Computed values

With ωB97M-V/SMD//B3LYP-D4, we obtain for splitting of Si(OH)3–CH3 (a cluster mimicking low-k organosilica) at the Si–C bond by HF under aqueous conditions (1 additional explicit water molecule(s), etchant 1 mol/L, associative pathway) (remark: this method missed its lab check) a gas-phase electronic contribution to the activation free energy at 25 °C of 156.9 kJ mol⁻¹, a continuum solvation correction ΔΔG_solv to the free-energy barrier at 25 °C of -36.1 kJ mol⁻¹, a ZPE correction to the activation free energy at 25 °C of 0.0 kJ mol⁻¹, a thermal enthalpy contribution to the Gibbs free energy of activation at 25 °C of -1.1 kJ mol⁻¹ and an entropic component of the activation free energy (−TΔS, 25 °C) of 43.5 kJ mol⁻¹. Calculations on the reaction Ni(tmeda)Cl* + AlH3Cl* → NiH(tmeda)Cl* + AlH2Cl* on Al-terminated NiAl(100) (tmeda: tetramethylethylenediamine) with optB88-vdW//rev-vdW-DF2 (remark: the same calculation in rev-vdW-DF2 missed its lab check) yield an activation barrier with respect to the separately adsorbed reactants of 0.12 eV.